Q: What does r2SCAN-D4//ωB97X-D3(BJ) give for gaseous RuHF3 (name: trifluorohydridoruthenium) (remark: not checked against measurements)?
A: The vertical detachment energy of the anion is 3.67 eV.

Task: estimate the r2SCAN-D4//ωB97X-D3(BJ) result for gaseous IrCl2(OH) (name: dichloro(hydroxo)iridium) (remark: not checked against measurements).
Answer: vertical detachment energy of the anion 2.96 eV

Task: estimate the ωB97M-V//ωB97X-D3(BJ) result for gaseous AuCl(PMe3) (name: chloro(trimethylphosphine)gold) (remark: not checked against measurements; the ion is at best metastable).
Answer: vertical detachment energy of the anion (weakly bound fragments) 2.44 eV

Q: What does r2SCAN-D4//ωB97X-D3(BJ) give for gaseous CH2=CMeCOOMe (name: methyl methacrylate) (remark: not checked against measurements; the ion is at best metastable)?
A: The vertical detachment energy of the anion is 0.32 eV.

Q: What does r2SCAN-D4//ωB97X-D3(BJ) give for gaseous CMe2 (name: dimethylcarbon) (remark: not checked against measurements)?
A: The vertical detachment energy of the anion is 0.45 eV.

Task: estimate the ωB97M-V//ωB97X-D3(BJ) result for gaseous CrOF2 (name: difluorooxochromium) (remark: not checked against measurements; the double hybrid and the other functionals disagree; spin-contaminated).
Answer: vertical detachment energy of the anion 2.96 eV

Task: estimate the ωB97M-V//ωB97X-D3(BJ) result for gaseous AlH3(thf) (name: trihydrido(tetrahydrofuran)aluminium) (remark: not checked against measurements; the ion is at best metastable).
Answer: vertical detachment energy of the anion (weakly bound fragments) 1.16 eV

Q: What does r2SCAN-D4//ωB97X-D3(BJ) give for gaseous PdCp(NH2) (name: amido(cyclopentadienyl)palladium) (remark: not checked against measurements; lacks the spin-orbit correction)?
A: The vertical detachment energy (VDE) of the structurally rearranged anion is 1.90 eV.

Q: What does PBE0-D3(BJ)//ωB97X-D3(BJ) give for gaseous Co(SiH3)(CO) (name: carbonyl(silyl)cobalt) (remark: not checked against measurements; the double hybrid and the other functionals disagree)?
A: The vertical detachment energy of the anion is 1.68 eV.

Q: What does PBE0-D3(BJ)//ωB97X-D3(BJ) give for gaseous RhF (name: rhodium monofluoride) (remark: not checked against measurements; a ground state's spin is unsure; not a one-electron transition, so may not be a spectrum's first strong band)?
A: The vertical detachment energy of the anion is 1.40 eV.

Q: What does ωB97M-V//ωB97X-D3(BJ) give for gaseous Zr(NEtMe) (name: (ethylmethylamido)zirconium) (remark: not checked against measurements)?
A: The vertical detachment energy of the anion is 0.52 eV.

Q: What does B2GP-PLYP-D3(BJ)//ωB97X-D3(BJ) give for gaseous FeCl(CO)2 (name: dicarbonylchloroiron) (remark: not checked against measurements; spin-contaminated)?
A: The vertical detachment energy of the anion is 2.40 eV.